Simulation summary

* monoclinic C₆H₁₀N₂S₂ [#15]: r²SCAN+rVV10 density-of-states mass of conduction electrons 5.4 m_0, CB effective density of states at 300 K 3.1e+20 cm⁻³, energy distance from the lowest conduction band to the next 0.00 eV, effective mass of holes 6.8 m_0, m*_DOS,h 11 m_0, effective valence band density of states (300 K) 8.6e+20 cm⁻³
* SrRh3Sn2 [P6/mmm]: r²SCAN interband ε_2 at 0.5 eV 46, interband ε_2 at 0.75 eV 18, interband ε_2 at 1 eV 12, interband ε_2 at 1.25 eV 25, interband ε_2 at 1.5 eV 24, interband ε_2 at 2 eV 13